Task: estimate the HSE06 hybrid DFT result for the point defect Co$_\text{i}$ in zinc-blende Si$_{0.5}$Ge$_{0.5}$ (an ordered alloy, charge 0, spin 3/2, about Td symmetry, nucleus: Ge with 4 Si at 2.40 to 2.41 Å, 4.86 Å from the atom with the most spin, mean of 4 alike) (remark: the isotropic part lacks core polarization).
Answer: ⁷³Ge principal hyperfine coupling constant of smallest magnitude -9.71 MHz, intermediate-magnitude principal value of the ⁷³Ge hyperfine tensor -9.71 MHz and germanium-73 hyperfine interaction along the principal axis of strongest coupling -10.2 MHz

Task: estimate the HSE06 hybrid DFT result for the V$_\text{Ge}$-F$_\text{i}$ associate in germanium (at the measured lattice, charge 0, spin 1/2, about Cs symmetry, nucleus: Ge with 3 Ge at 2.46 to 2.57 Å and 1 F at 2.82 Å, 3.75 Å from the atom with the most spin, mean of 2 alike) (remark: sensitive to the k-mesh; rough, as it's sensitive to the k-mesh; the isotropic part lacks core polarization).
Answer: ⁷³Ge principal hyperfine coupling constant of smallest magnitude -19.6 MHz, intermediate-magnitude principal value of the ⁷³Ge hyperfine tensor -20.6 MHz and germanium-73 hyperfine interaction along the principal axis of strongest coupling -21.5 MHz

Q: What does HSE06 hybrid DFT give for the point defect Y$_\text{Ge}$ in hexagonal germanium dioxide (charge 0, spin 1/2, about C1 symmetry, nucleus: Ge with 4 O at 1.70 to 1.77 Å, 4.03 Å from the atom with the most spin) (remark: a lower, rearranged state exists; the isotropic part lacks core polarization)?
A: The ⁷³Ge principal hyperfine coupling constant of smallest magnitude is 1.16 MHz, the intermediate-magnitude principal value of the ⁷³Ge hyperfine tensor is 1.35 MHz and the germanium-73 hyperfine interaction along the principal axis of strongest coupling is 1.42 MHz.

Task: estimate the HSE06 hybrid DFT result for the Ge$_\text{La}$-H$_\text{i}$ associate in hexagonal lanthanum oxide (charge +1, spin 1/2, about Cs symmetry, nucleus: Ge with 4 O at 1.86 to 1.93 Å, part of the defect and with the most spin) (remark: this charge is never the stable one; the isotropic part lacks core polarization).
Answer: ⁷³Ge principal hyperfine coupling constant of smallest magnitude -569 MHz, intermediate-magnitude principal value of the ⁷³Ge hyperfine tensor -569 MHz and germanium-73 hyperfine interaction along the principal axis of strongest coupling -607 MHz

Task: estimate the HSE06 hybrid DFT result for Ge on Zr's site next to Si on Zr's site in monoclinic ZrO2 [P21/c] (charge +1, spin 1/2, about C1 symmetry, nucleus: Ge with 5 O at 1.80 to 1.93 Å, part of the defect, 4.77 Å from the atom with the most spin) (remark: the isotropic part lacks core polarization).
Answer: ⁷³Ge principal hyperfine coupling constant of smallest magnitude 0.03 MHz, intermediate-magnitude principal value of the ⁷³Ge hyperfine tensor 0.14 MHz and germanium-73 hyperfine interaction along the principal axis of strongest coupling 0.15 MHz